Computed values

Crystal, Space group, Case, Method, Remark, Result
amorphous InGaZnO4 of low density (5.53 g/cm³), -, "O atom (of a hydroxyl; neighbours Ga at 1.84 Å (which has 5 O), Zn at 1.95 Å (4 O); H at 0.962 Å; 0.96 Å from the defect) at interstitial H (charge -1; as a hydroxyl; nearest metals Ga at 2.4 Å, Zn at 2.5 Å, Ga at 2.7 Å, In at 2.9 Å and Zn at 3.0 Å)", r²SCAN, "such values missed their lab check; a learned potential made the glass; metals trap two of the electrons, and in HSE06 such forms are almost never as stable as charge +1; includes a lasting rearrangement of the glass; the sign means little, as η is near 1", C_Q(¹⁷O) -6.95 MHz; quadrupolar asymmetry parameter ηQ 0.86
zirconium trialuminide (Al₃Zr), "Pm3̄m, No. 221", vacant Al site, r²SCAN + dilute-defect thermodynamics, not checked against measurements, low-temperature effective formation energy at exact stoichiometry 0.60 eV